Computed values

## PtPdSi4 (P4/mmm, no. 123), P = 5 GPa
OFR2 results
density of states within about 0.2 eV of the Fermi level: 0.304 states/eV per atom

## alpha-iron disilicide, ε_[001] = -1%, uniaxial
rVV10 results
density of states within about 0.2 eV of the Fermi level: 0.432 states/eV per atom
mean Fermi velocity: 2.196 10⁵ m/s
energy relative to the unstrained cell: 1.529 meV/atom
uniaxial stress, positive in tension: -3.927 GPa

## NbWC (P4/nmm, no. 129)
mBEEF results
density of states within about 0.2 eV of the Fermi level: 0.477 states/eV per atom

## ZnPt2In (Pmm2, no. 25)
rMS-RPBEl results
density of states within about 0.2 eV of the Fermi level: 0.265 states/eV per atom
mean Fermi velocity: 10.76 10⁵ m/s